First-principles data

| formula | space group | method | me* [m₀] |
|---|---|---|---|
| MnZnGe₂O₆ | P2₁/c | r²SCAN+U | 0.35 |
| AgNa₂KBr₄ | Cmcm | r²SCAN+rVV10 | 0.39 |
| Ca₃P₄O₁₃ | C2/c | r2SCAN | 0.53 |
| FrSbAs₂O₈ | P3̄ | r2SCAN | 0.64 |